DFT results

[rev-vdW-DF2] the reaction TaI2* → TaI* + I* on Al-terminated Al3Ta(110) precovered with 17.2 Al per nm², 1.4 nm² cell: d_TS(Ta-I), breaking bond = 3.77 Å, rigid-slab imaginary frequency at the first-order saddle point, given as a positive number = 16 cm⁻¹, q_ads(TS), net Bader charge = -1.36 e, ΔE_ZPE‡ for the forward reaction = -0.01 eV